Computed values

We ran evGW@r2SCAN on AgLaLi₂P₂ (P-3m1) (on the lattice of NaLi2LaP2) and found that its calculated smallest direct gap is 0.941 eV.